Calculations on the clean Ir(100) surface after uptake of 27.2 F atoms/nm² (1.18 nm² supercell) with rev-vdW-DF2//r2SCAN+rVV10 (remark: a rebuilt layer, which a real surface needn't reach; r2SCAN+rVV10 missed its lab check on level shifts) yield a work function of 7.88 eV and a modification-induced work function change, ΔΦ of 2.07 eV.
Calculations on an In atom (bonded to 6 O at 2.12 to 2.43 Å) in non-crystalline In–Ga–Zn oxide with [In]:[Ga]:[Zn] = 10:1:1 (quenched structure 5, no defects) with HSE06 on r2SCAN geometries (remark: such values missed their lab check, which had only other elements; a learned potential made the glass; the sign means little, as η is near 1) yield a ¹¹⁵In nuclear quadrupole coupling constant (C_Q) of -212 MHz.
Calculations on aluminum substituting for lanthanum complexed with germanium substituting for lanthanum in A-type La2O3 (charge 0, spin 1/2, about C1 symmetry, nucleus: O with 5 La at 2.43 to 2.80 Å, 3.11 Å from the atom with the most spin, mean of 2 alike) with r2SCAN on HSE06 geometries (remark: this charge is never the stable one; in a test radical the isotropic part was over 25% off the all-electron value) yield a ¹⁷O isotropic hyperfine coupling constant of -14.0 MHz and a ¹⁷O anisotropic HFCC A_aniso (A∥ = A_iso + 2A_aniso) of -5.31 MHz.
With RPBE on r2SCAN geometries, we obtain for Ir migration by the vacancy mechanism in Ru (space group P63/mmc) (on Ru's site, paired with a vacancy of Ru) (remark: the same calculation in r2SCAN missed its lab check on differences between solutes) a Q with thermal equilibrium vacancies of 4.91 eV and an Ea for diffusion at constant cv of 2.26 eV.
Calculations on a slab of GaN(0001) passivated with NH2 on ¾ of its uppermost Ga atoms and NH3 on the remaining ¼, after one-for-one replacement of NH2 by Cl to a coverage of 1.0 Cl/nm² (1.05 nm² supercell) with r2SCAN+rVV10 (remark: the polar slab has an unscreened field) yield an E_VBM − E_vac for the upper half of the slab of -5.59 eV and a LUMO level of the upper half of the slab relative to vacuum of -2.07 eV.
With rev-vdW-DF2 with spin-orbit coupling, we obtain for a bilayer of GaSe-type Ga2SeTe (Te-Ga-Ga-Se from the bottom) on ZrSe2 in AbC BaaB stacking (stacking written from the bottom layer up, anion sites capitalized, lattice mismatch fully accommodated by strain) (remark: not checked against measurements; rough, as the gap is nearly or fully closed) an energy of the valence band top at the Gamma point measured from the vacuum level above of -5.000 eV, a fraction of the VBM state localized on layer 1 from the bottom of 2 %, a fraction of the VBM state localized on layer 2 from the bottom of 98 %, a CBM energy at the M point referenced to the top-surface vacuum level of -5.311 eV, a projected weight of the lowest-energy conduction band state on layer 1 from the bottom of 98 % and a projected weight of the lowest-energy conduction band state on layer 2 from the bottom of 2 %.
Calculations on an O atom (bonded to C, and to Pt of the surface; accepting an H bond from O) of intact adsorbed acetylacetone (enol) on bare (111)-oriented platinum surface (at a coverage of 0.94/nm²) with RPBE ΔSCF on r2SCAN+rVV10 geometries (remark: not checked against measurements) yield a core-level O 1s binding-energy shift (relative to O bonded to C in gaseous Hacac, after adding the adsorbate-free surface's work function) of -1.32 eV.
With r2SCAN+rVV10, we obtain for polar orthorhombic (Pca21) HfO2 with Al on 3.12% of the cation sites and P on 3.12% of the cation sites (stress-free, Hf30AlPO64 SQS supercell, one configuration) (remark: a more distorted form of the stress-free polar phase is lower) a mass per unit volume of 10.089 g/cm^3 and an effective polar phonon wavenumber of 301 cm^-1.